When MoZnInF₆ [P312, no. 149] is calculated with DFT (PBEsol), the hole mass (harmonic mean over directions) is 3.469 m_e, the shear modulus (Hill average) is 11.22 GPa, the Young's modulus (Hill average) is 30.51 GPa, the elastic constant C11 is 67.13 GPa, the elastic constant C12 is 41.65 GPa and the elastic constant C13 is 26.12 GPa. When the (110) surface of SiSn [Pnnm, no. 58] (9.8 Å slab, dangling bonds saturated with H) is calculated with HSEsol, the calculated smallest direct gap is 1.710 eV. When a Hf-for-Ta substitution in TiTaMoAl [P4mm, no. 99] (1-in-8 replacement) is calculated with MS1, the density of states within about 0.4 eV of the Fermi level is 0.551 states/eV per atom. When a P-for-S substitution in RbSO₄F [P1̄, no. 2] (25% P doping) is calculated with r2SCAN+D3(BJ)-ATM, the net spin moment of the cell is 1 μB and the largest spin moment on one atom is 0.362 μB.